First-principles data

* orthorhombic Fe1 Nb1 Ni1 Rh1 [Pmmm]: DFT (r2SCAN) main component Vzz of the EFG tensor at Ni -1.37 ×10²¹ V/m², Ni quadrupolar asymmetry parameter ηQ 0.29, unsigned quadrupole coupling constant (QCC) of Ni 5.38 MHz, maximum nickel nuclear quadrupole resonance (NQR) frequency 2.73 MHz, main component Vzz of the EFG tensor at Rh -4.49 ×10²¹ V/m², Rh quadrupolar asymmetry parameter ηQ 0.56
* rhombohedral As2 Ce1 Ra1 [R-3m]: r²SCAN+rVV10 ab-plane effective electron mass 32 m_e, effective mass of electrons along the crystallographic c axis 27 m_e